Calculated properties

crystal; space group; method; result; experiment
ZrSi2; Cmcm; LDA; "reflectance at 589 nm 54.02 %; refractive index at 589 nm 4.468; extinction coefficient at 589 nm 2.995; refractive index at 193 nm 1.465; extinction coefficient at 193 nm 2.984"; refractive index 3.544
MgZrPt; P-62m; PBEsol; "density 9.301 g/cm³; mean distance to the nearest neighbour 2.719 Å; lattice constant a 7.232 Å; lattice constant c 3.673 Å; mean distance from the Pt site to its first shell of neighbours 2.765 Å"; -